Task: estimate the r2SCAN+rVV10 result for ordered Ba0.75Ca0.25Se (P4/mmm, no. 123).
Answer: bulk/shear modulus ratio 1.70, longitudinal speed of sound 4.01 km s⁻¹, transverse wave speed c_T 2.30 km s⁻¹, average sound speed v_avg 2.56 km s⁻¹, Debye temperature 236 K and minimal lattice thermal conductivity (k_min) 0.46 W m-1 K-1

Task: estimate the r2SCAN+rVV10 result for LiBaP (P-6m2, no. 187).
Answer: bulk/shear modulus ratio 1.52, longitudinal speed of sound 4.49 km s⁻¹, transverse wave speed c_T 2.65 km s⁻¹, average sound speed v_avg 2.94 km s⁻¹, Debye temperature 299 K and minimal lattice thermal conductivity (k_min) 0.64 W m-1 K-1